NiCu6 (C2/m) was studied in HSE06, where its mean atomic volume equals 11.7 Å3/atom.